First-principles data

cesium lead chloride Cs<sub>2</sub>PbCl<sub>4</sub> (C2/m, no. 12)
functional: WC
bulk modulus B<sub>0</sub>: 19 GPa

sodium lithium zinc sulfide NaLiZnS<sub>2</sub> (Cm, no. 8), with the lattice vectors of NaLiMnS<sub>2</sub>
functional: DFT-r2SCAN
bulk modulus B<sub>0</sub>: 37 GPa